Computed values

r2SCAN+rVV10 predicts that a Cl atom (bonded to 3 Ti of the surface; one of 2 alike) of reacted HfCl4 (split into Cl2Hf (on Ti) and 2 × Cl (on Ti)) on Ti(0001) (clean surface) (adsorbed at a surface density of 0.84 × 10¹⁴ per cm²) (remark: other products may be lower) has a length of the shortest bond from chlorine to surface titanium of 2.48 Å, a longest adsorbate–surface Cl–Ti bond of 2.55 Å and a height above the topmost non-hydrogen atom of the adsorbate-free surface of 1.8 Å. B3LYP-D4/C-PCM predicts that the breaking of the Si–O bond by an aqueous H2F3⁻ ion in a Si(NH2)3-OSiH3 cluster representing silicon oxynitride (with 3 extra explicit water molecules and 1 M etchant, via an associative route) (remark: this method missed its lab check; probably overstates the barrier, as another protonated group would leave first) has a free-energy increase ΔG at 25 °C between the two states identified by ωB97M-V as setting the barrier of 81.7 kJ mol⁻¹. RPBE//r2SCAN+rVV10 predicts that the reaction HF(g) → F(surface) + 1/2 H2(g) on Ru(10-10) slab, initially bare, with F surface coverage of 17.4 atoms per square nanometre (0.92 nm² slab cell) (remark: r2SCAN+rVV10 missed its lab check; a rebuilt layer, which a real surface needn't reach; its electronic state is in doubt; r2SCAN+rVV10's magnetism here may be an artefact) has an average ΔE of reaction over the coverage range from zero to the present coverage of 0.28 eV. HSE06 gives the Cr interstitial in PZT 50/50 (Pb2ZrTiO6) [R3m, #160] (chemical potentials referenced to the elemental phases) (remark: a lower state may be missing; a hybrid suits this metal reservoir poorly; not checked against measurements) a defect formation energy of the 0 charge state for E_F at the valence band edge of 1.89 eV. r2SCAN with HSE06 band edges gives Ir on Y's site in YAG (Y3Al5O12) [Ia-3d] (remark: the carriers may be the host's own; a charge may not be stable) a highest stable defect charge state of 3 e. r2SCAN-D4//ωB97X-D3(BJ) gives the gas-phase protolysis MnCp2 + CH3OH → Mn(CH3O)Cp + CpH (remark: the same calculation in ωB97M-V missed its lab check on activation energies; the saddle lies below the separated products; a ground state's spin is unsure) an activation enthalpy at 298 K (from separated reactants, sextet path) of 4.6 kJ/mol. CCSD(T)//ωB97X-D3(BJ) gives the gas-phase dissociative ionization e⁻ + InMe(SMe) → InMe + SMe⁺ (rearranged) + 2 e⁻ (remark: not checked against measurements) a thermodynamic threshold energy at 0 K of 9.39 eV. r2SCAN+rVV10 predicts that a Hf atom (in C16H41HfN4; bonded to 4 N, and to O of the surface) of reacted Hf(NEt2)4 (turned into C16H41HfN4 (with H from the slab, on O)) on hydroxylated m-HfO2(-111) with terminal and bridging OH coverages of 2.3 and 2.3 nm⁻² (adsorbed at a surface density of 0.57 × 10¹⁴ per cm²) (remark: other products may be lower) has a length of the shortest hafnium–nitrogen bond of 2.06 Å, a longest Hf–N bond length of 2.56 Å, a d(Hf–O_surf) of 2.01 Å and a height above the topmost non-hydrogen atom of the adsorbate-free surface of 2.0 Å. DD-r2SCAN gives the complex formed by a substitutional Zn atom and a substitutional Pt atom in silicon (Si) (ground-state configuration in each charge state) a lowest eigenvalue of the elastic dipole tensor in charge state -1, with the Fermi level at the VBM (positive for lattice expansion) of -4.9 eV, an elastic dipole P_mid (intermediate eigenvalue, positive for outward expansion of the crystal), charge -1, E_F = VBM of -1.6 eV and a largest principal value of the elastic dipole tensor in charge state -1 with the Fermi level at the VBM (positive for lattice expansion) of 6.4 eV. transition-state theory on RPBE with r2SCAN+rVV10's prefactor gives an individual Au adatom on Mo(110) at +1.5% (tensile) in-plane biaxial strain (remark: not checked against measurements; only a scale, as the barrier is under 3 kT) a site-to-site jump frequency per path along the easiest direction at 400 °C of 4.5e+10 s⁻¹. LAK on r2SCAN geometries gives a Ga atom (with a share of the trapped electrons; neighbours O at 1.89, 1.90 and 1.93 Å; nearest metal Zn at 2.53 Å; 1.65 Å from the defect) at an O vacancy (charge 0; the missing O was bonded to 1 In, 1 Ga and 1 Zn; nearest metals Zn at 1.5 Å, Ga at 1.7 Å, In at 2.5 Å, In at 3.1 Å and Ga at 3.4 Å) in a-InGaZnO (In:Ga:Zn = 3:2:1) (remark: such values missed their lab check; a learned potential made the glass) a ⁷¹Ga quadrupolar coupling constant C_Q of -18.7 MHz and an electric-field-gradient (EFG) asymmetry η of 0.15. DD-PBE0 on HSE06 geometries predicts that an oxygen divacancy in β-gallium(III) oxide (charge +1, spin 1/2, on the O site with 3 Ga at a mean 1.91 Å and the O site with 3 Ga at a mean 1.87 Å, about C1 symmetry, nucleus: Ga with 2 O at 1.90 to 1.92 Å and 1 Ga at 2.56 Å, with the most spin) (remark: this charge is never the stable one) has a local spin population from Voronoi analysis of 0.303 electrons. ωB97M-V/SMD//B3LYP-D4 with no outer waters gives [Cu(C6H12NO4)(H2O)2]+ in water (distorted octahedral, doublet, ligand bound by 2 alcohol OH, 1 amine N and 1 carboxyl O, protonated at coordinated alcohol O ×2; ligand, in any protonation state: bicinate) an IAO charge on Cu of 1.38 e, an intrinsic atomic orbital charge on the bicinate ligand of -0.57 e, an average IAO charge per water ligand of 0.09 e, a maximum hydrogen IAO charge of 0.439 e and an unpaired spin population on the Cu atom of 0.73. r2SCAN with a full core hole predicts that an O atom (neighbours Ga at 1.85 Å (which has 4 O), Zn at 1.91 Å (4 O), In at 2.16 Å (5 O); 1.68 Å from the defect) at an O vacancy (charge +2; the missing O was bonded to 1 In, 1 Ga and 2 Zn; nearest metals Zn at 1.9 Å, Ga at 2.0 Å, Zn at 2.4 Å, In at 2.5 Å and Ga at 3.2 Å) in amorphous InGaZnO4 (broadening = 1 eV, energy calibrated to expt. ZnO peak) (remark: such values missed their lab check; a learned potential made the glass) has an onset energy of the oxygen K-edge NEXAFS spectrum at the 0.25 Mb level of 531.90 eV, a center of gravity of the O K-edge absorption from 528 to 548 eV of 538.72 eV, a photon energy of the 1st of 2 absorption maxima at the oxygen K edge of 533.8 eV and an O K-edge NEXAFS peak energy (2nd peak out of 2) of 547.1 eV. PBEsol gives Ta diffusion along the Σ11 (113)[1-10] symmetric tilt grain boundary in fcc Rh (remark: the same calculation in r2SCAN missed its lab check) a Ta–V pair migration energy along [1-10] (Rh sites) of 0.98 eV and a Ta–V pair migration energy along [33-2] (Rh sites) of 2.08 eV. transition-state theory on ωB97M-V//r2SCAN+rVV10 gives the reaction NH3 → NH2* + H* (dissociative adsorption) on GaAs(110) surface without adsorbates (in-plane supercell area 1.35 nm²) (remark: r2SCAN+rVV10 missed its lab check on barriers) a log10 of the gas-surface reaction rate in s⁻¹ per free site at a reactant gas pressure of 1 Torr and 400 °C of -3.5, a base-10 logarithm of the rate constant (s⁻¹) at 100 °C, with the adsorbed state as the initial state of -14.4, a base-10 logarithm of the rate constant (s⁻¹) at 200 °C, with the adsorbed state as the initial state of -8.6, a base-10 logarithm of the rate constant (s⁻¹) at 300 °C, with the adsorbed state as the initial state of -4.7 and a base-10 logarithm of the rate constant (s⁻¹) at 400 °C, with the adsorbed state as the initial state of -2.0. DD-r2SCAN predicts that the complex formed by an O interstitial and an Y-for-La substitution in hexagonal lanthana (ground-state configuration in each charge state) (remark: not checked against measurements) has a lowest eigenvalue of the elastic dipole tensor in charge state -2, with the Fermi level at the VBM (positive for lattice expansion) of 10.3 eV, an elastic dipole P_mid (intermediate eigenvalue, positive for outward expansion of the crystal), charge -2, E_F = VBM of 12.1 eV and a largest principal value of the elastic dipole tensor in charge state -2 with the Fermi level at the VBM (positive for lattice expansion) of 16.0 eV. HSE06 ΔSCF on r2SCAN+rVV10 geometries predicts that a C atom (bonded to 3 H and B, and to Al of the surface) of intact adsorbed BMe3 on bare alpha-Al2O3 (0001) (adsorbed at a surface density of 0.73 × 10¹⁴ per cm²) (remark: not checked against measurements) has a core-level C 1s binding-energy shift (relative to C bonded to 3 H and B in gaseous BMe3) of -0.18 eV. LC-ωPBE-D3(BJ)/SMD//B3LYP-D4 predicts that the aqueous-phase oxidation of Si(OH)3-GeH3 (a cluster representing SiGe) at the Si-Ge bond by the ClO⁻ ion (concerted oxidation with 3 additional explicit waters, etchant concentration 1 mol L⁻¹) (remark: this method missed its lab check) has a ΔG(separated reactants → reactant complex) at 25 °C of 13.7 kJ mol⁻¹, a Gibbs energy of the transition state relative to the separated reactants (Si-O forms, Ge-O forms, Si-Ge breaks and O-Cl breaks, 25 °C) of 44.8 kJ/mol and a relative free energy of the product complex (PC) at 25 °C, with the sum of the isolated reactants set to zero of -432.9 kJ mol⁻¹. r2SCAN+rVV10//rev-vdW-DF2 predicts that Al(N(CH3)2)I adsorbed on Al-terminated D023-ZrAl3(110) (remark: the same calculation in rev-vdW-DF2 missed its lab check) has a reaction energy of formation from solid aluminum and the gases CH4, NH3, HI and H2 of -1.31 eV. LC-ωPBE-D3(BJ)/SMD//B3LYP-D4 gives the aqueous cleavage of the Si-Si bond of SiH(OSiH3)2-SiH3 (a cluster model of silicon's native oxide) by OH⁻ with N(CH3)4⁺ (3 further explicit waters, etchant at 1 mol/L, its parts already together, associative path) (remark: this method missed its lab check; the change with temperature is unreliable) a log₁₀(k_TST/s⁻¹) per bond (80 °C, [preassociated etchant] = 1 M) of 6.5. DD-RSH-CAM gives an Au-for-B substitution in zinc-blende boron nitride a lower end of the stable charge-state range of -2 e. r2SCAN on r2SCAN+rVV10 geometries predicts that the reaction Nb-O + H2 → Nb-H + H-O of one molecule with one Nb-O bond in a-Nb2O5 (at a typical Nb–O–Nb linkage of 163°, breaking bond 2 Å, target Nb bonded to 6 O, leaving O to 2 Nb) (remark: barely checked against measurements; a learned potential made the glass; probably about 0.2 eV too low, to judge by coupled cluster on molecules; the search is unsure in glasses with a metal; reducing the cations instead may be far more favourable; the attacked bond doesn't fully break; a higher saddle may lie on the way) has an E(TS) − E(free molecule) − E(empty glass) of 1.84 eV and an activation energy relative to the molecule's lowest-energy state next to the bond of 1.28 eV. optB88-vdW//rev-vdW-DF2 gives HfH(NH)Cl(a) → HfHCl(a) + NH(a), HfN(100), Hf/N termination (remark: this method puts whole depositions too far uphill) a reaction energy with each species adsorbed separately of 1.76 eV.